First-principles data

Calculations on C on O's site next to Sn on Ga's site in beta-Ga2O3 in C2/m (charge +1, on the O site with 3 Ga at 1.84 to 1.94 Å and the Ga site with 6 O at 1.94 to 2.07 Å, atom: C with 1 O at 1.58 Å, 2 Ga at 1.94 Å and 1 Sn at 2.09 Å, part of the defect) with r2SCAN ΔSCF (remark: such values missed their lab check) yield an initial-state contribution to the C 1s core-level shift relative to interstitial C in charge state +4 of -6.68 eV. Calculations on the dissociation of adsorbed SiHCl3 into adsorbed SiCl3 and H on the Cl-covered, Si-terminated TaSi2(10-12) surface (7.9 Cl nm⁻²) (supercell area of 1.53 nm²) with harmonic transition-state theory on RPBE//rev-vdW-DF2 (remark: the surface itself rearranges; the layer rearranges into a lower form than its reference; counts from the reactant's rearranged layer; the top may be too high, as its layer is in a higher form than the reactant's; may include a further rebuilding of the surface; may be too fast, as any rise to the separated fragments isn't counted; the reactant is unbound in this method, so this means little) yield a log10 k_fwd (s⁻¹) at 200 °C of -14.7, a log10 k_fwd (s⁻¹) at 300 °C of -10.0 and a log10 k_fwd (s⁻¹) at 400 °C of -6.8.